Calculated properties

Compound	Symmetry	Case	Functional	Density of states at the Fermi level [states/(eV atom)]
TiSi2 (titanium silicide)	#70	random substitution of silicon by zinc, Si-site fraction 18%, overall site fraction 11.9/100	DFT (PBEsol)	0.58